Computed values

Within r2SCAN+rVV10, a surface Si atom (bonded to 3 N, and to Cl of the adsorbate; 0.4 Å below the adsorbate-free surface's top heavy atom) beside intact adsorbed SiCl4 on bare β-Si3N4(0001) (coverage 0.67 per nm²) (remark: the surface is metastable, as it has a lower form; at best metastable, as a reacted form is lower) is found to have a minimum Si–N bond length of 1.67 Å, a maximum bond distance r_max(Si–N) of 1.72 Å and a d(Si–Cl_ads) of 2.19 Å.